AlN, defect pair of Ga replacing Al and Ge replacing Al
functional: r²SCAN
relative energy of the most stable configuration found at 4.37 Å separation (q = +1, closest pair set to zero): 0.01 eV

orthorhombic Eu₂AuGe₃ in Fmmm, (010) face, terminated by half a plane of Eu, with AuGe₃ beneath
functional: r²SCAN
isotropic part of the surface stress tensor (positive for tension): -0.4 N/m

Er2MgSe4 in Fd-3m, Li on Mg's site
functional: r2SCAN+rVV10 with HSE06 band edges
remark: further charges may be stable
no. of unpaired electrons for defect charge 0: 1
no. of unpaired electrons for defect charge -1: 0.00

tetragonal HgCdTe₂ in P-4m2, F replacing Te, defect formation energy minimized over growth conditions
functional: r2SCAN+rVV10 with HSE06 band edges
remark: further charges may be stable
energy of defect formation with the Fermi level at the gap centre: 1.03 eV

hexagonal Mo₂Se₃S in P-6m2, (0001) face, S-terminated, with Mo beneath and, on the other side, Se-terminated, with Mo, Se, Se, Mo, Se and Se beneath
functional: r2SCAN+rVV10
avg. surface energy γ_s: 0.20 J m-2
work of cleavage: 24.5 meV/Å²
average isotropic surface stress (positive = tensile): 0.0 N/m

LaMg2NbN4 in Pmn21, La vacancy
functional: r2SCAN with HSE06 band edges
remark: further charges may be stable
charge-state transition level (2-/3-) referenced to the VBM: 1.39 eV
charge-state transition level (2-/3-) under the CBM: 2.12 eV

rhombohedral AgBiSe₂ in R-3m, Bi self-interstitial
functional: HSE06
remark: further charges may be stable
charge-state transition level (3+/2+) referenced to the VBM: 0.72 eV
charge-state transition level (3+/2+) under the CBM: 0.00 eV
charge-state transition level (2+/+) referenced to the VBM: 0.72 eV
charge-state transition level (2+/+) under the CBM: 0.00 eV
charge-state transition level (+/0) referenced to the VBM: 0.72 eV
charge-state transition level (+/0) under the CBM: 0.00 eV

Li2CdSiS4 in Pmn21, Li on Cd's site
functional: r2SCAN with HSE06 band edges
zero-phonon line (ZPL) for electron capture at q = 0: 2.97 eV
Franck-Condon shift d_FC for capture of an electron by a center of charge 0: 0.70 eV
mean phonon energy E_ph for capture of an electron by the 0 charge state: 44 meV
lower bound on the electron–phonon coupling strength (Huang–Rhys S) for electron capture at defect charge 0: 16.0
classical electron capture barrier for charge state 0: 1.84 eV
emission peak energy for radiative electron capture in charge state 0: 2.27 eV